Formula, Symmetry, Functional, Remark, Excess enthalpy over a mechanical mixture of P3m1 InSnSb and P3m1 InGeSb [meV per atom]
SnIn3Ge2Sb3, "R3, rhombohedral", DFT-LDA, doubtful: it includes the strain energy of another functional's geometry, 6.416